Calculated properties

With r2SCAN+rVV10, we obtain for C-alloyed polar Pca2₁ Hf$_{0.5}$Zr$_{0.5}$O$_2$ with C on 3.12% of cation sites (no applied stress, one quasirandom Zr$_{16}$Hf$_{15}$CO$_{64}$ supercell, lowest-energy route found for polarity inversion of 32 f.u., path unconstrained) a volume per cation site (at the transition state) of 33.96 Å³ and a theoretical band gap (at the transition state) of 4.61 eV.